Computed values

ordered NiGa0.5Al0.5 [Fm-3m]; DFT-r2SCAN; magnetization M: 0.00 μB per atom
Mg15Hf16ZrN32 [P-4m2]; DFT-r2SCAN; magnetization M: 0.00 μB per atom
YSnF7 [P21]; r2SCAN, averaged at 300 K, over all directions; average hole effective mass: 20.94 m_0
TiPd12 [Im-3]; DFT-r2SCAN; mass density: 10.98 g/cm3; E_compound − E_competing phases: 98 meV atom⁻¹; atomization energy per atom: 4.29 eV per atom; DOS at the Fermi level: 1.34 per eV per atom
La2Pd5Si2 [P4/mmm]; DFT-r2SCAN; bulk modulus K: 120 GPa
ordered Ba0.25Sr0.75BeF4 [P1]; DFT-HSE06; calculated smallest direct gap: 9.96 eV
Mg9Zn8Mn8O25 [I4/mmm]; DFT-r2SCAN; E_f: -2.15 eV per atom
KNaCaLu4O8 [P21/m]; DFT-r2SCAN; volume per atom: 15.4 Å^3/atom
RbCrGeSe2S2 [R3]; DFT-r2SCAN; volume per atom: 28.8 Å^3/atom
RuGe [Pm-3m]; DFT-r2SCAN; bulk modulus K: 234 GPa
Ta7N9 [P321], (11-21) surface; DFT-r2SCAN; γ_surf: 2.28 J/m²
CsMnN2 [Fd-3m]; DFT-r2SCAN; volume per atom: 16.4 Å^3/atom
Fe5Al3 [Cmmm]; DFT-r2SCAN; volume per atom: 12.5 Å^3/atom
ordered ScGa0.5Al0.5Te3 [Pmn21], Zn substituting for Ga; a hydrogen-like model (on r2SCAN's band mass) (remark: a hydrogen-like estimate); acceptor level above the VBM: 0.04 eV; energy separation between the deepest defect level and the nearest band edge: 0.04 eV
Bi2MoO6 [P-421m]; r2SCAN+rVV10; magnetization M: 0.00 μB per atom
Ru14B9 [P63/mmc]; DFT-r2SCAN; mass density: 10.08 g/cm3; E_compound − E_competing phases: 29 meV atom⁻¹; atomization energy per atom: 6.50 eV per atom; DOS at the Fermi level: 0.34 per eV per atom